crystal, space group, system, functional, remark, result
orthorhombic FeMn₅, Cmmm, -, DFT-r2SCAN, "doubtful: the run may have ended in a false, metastable or unconverged electronic or spin state", B0 86 GPa
rhombohedral Sn₃TiS₇Se, R3m, -1% strain applied along the [0001] axis, DFT-HSE06, -, electron effective mass m* 0.49 m_0
orthorhombic Al₂SnGeP₄, Amm2, "0% unlike-species pairs, Amm2 ordering", DFT-HSE06, -, "near-Fermi-level density of states (DOS, window half-width ≈ 0.4 eV) 0.116 states/eV per atom"
hexagonal In₃Pd₂Gd, P6/mmm, -, SevenNet-l3i5 (machine-learned potential), -, c44 27.30 GPa; ν (Hill average) 0.364; isotropic aggregate VP 3.804 km s⁻¹; transverse sound velocity vt of the polycrystalline aggregate 1.758 km s⁻¹; θD from elastic constants 211.2 K
tetragonal AlW, I4₁/amd, -, DFT-PBEsol, -, E_f 0.4 eV/atom
C54 TiGe₂, -, (010) in-plane biaxial strain of -0.5%, mBEEF, -, "near-Fermi-level density of states (DOS, window half-width ≈ 0.2 eV) 0.342 states/eV per atom"
trigonal AlHfCN, P3m1, -, DFT-HSE06, -, calculated minimum vertical band gap 0.907 eV
RbAgSiF6, P312, -, PBEsol+D3(BJ), -, electron effective mass m* 0.66 m_0
hexagonal CrN, P6₃/mmc, -1% strain applied along the [11̄00] axis, DFT-r2SCAN, -, average transverse strain 0.209 %
monoclinic MoW₅, C2/m, "(100) biaxial strain, ε∥ = +3.6%, ε⊥ = 0", DFT-r2SCAN, -, calculated band gap Eg 0.0 eV
monoclinic RuCu₃F₇, Cm, -, DFT-PBEsol, without LO-TO splitting, maximum zone-center phonon frequency (no LO-TO splitting) 508 cm-1
cubic Nb₄NaCs₃O₁₂, Im3̄m, -, DFT-PBEsol, -, Hill shear modulus 113.5 GPa; Young's modulus (Voigt–Reuss–Hill average) 282.2 GPa; c11 362.6 GPa; c12 93.52 GPa; c44 101.3 GPa
trigonal CrNb₂Ta₃C₆, P3m1, "uniaxial strain ∥ [11̄00]: -4.5%, transverse dimensions constant", DFT (LDA), -, calculated band gap Eg 0.0 eV
LaN2, Fm-3m, -, PET-OMat-S (machine-learned potential), -, lowest optical-branch frequency at the BZ center (negative for an imaginary mode) 268.9 cm-1
hexagonal Hf₄B₂GeZn, P6̄m2, -, mBEEF, -, "near-Fermi-level density of states (DOS, window half-width ≈ 0.2 eV) 0.582 states/eV per atom"
orthorhombic VOF₃, Aem2, -, PBEsol+DMFT, -, largest paramagnetic-state d-shell local moment at long times 0.061 μ_B; largest instantaneous d-shell magnetic moment 1.383 μ_B
tetragonal PtTa₈, I4/mmm, -, SCAN+rVV10, doubtful: it includes the strain energy of another functional's geometry, E_f -0.2 eV/atom
Ru, -, -, DFT-r2SCAN, doubtful, mean Fermi velocity ⟨vF⟩ 6.686 10⁵ m/s
tetragonal YMg₅, P4/mmm, -, WC, -, cell volume per atom 24 Å^3/atom
triclinic C₂H₅PO₂, P1, at 4 gigapascals, HSE06+BSE, -, Eb (lowest direct exciton) 2.375 eV; refractive index at 589 nm including excitonic effects 1.947
TiFe3Al2, P4/mmm, -2.4% biaxial strain in the (001) plane, DFT-PBEsol, -, magnetization M 0.2 Bohr magnetons per atom
tetragonal PtHfO₄, I4₁md, -, r²SCAN+D3(BJ), -, calculated minimum vertical band gap 1.482 eV
tetragonal ordered In₀.₈Ga₀.₂Sb, I4̄, -, mBJ, -, mh* (harmonic average over directions) 0.065 m_0
tetragonal Ga₃Ir₄FeLa₂, P4̄m2, -, DFT-HSE06, not the ground state, E_f -0.7 eV/atom